Simulation summary

At the WC level, Mn substituting for Zn (site 2 of 2) in MgZn2O3 (space group P63mc) (1 in 12) shows a M_tot per cell of 5 μ_B and a maximum atom-resolved spin moment of 4.463 μ_B.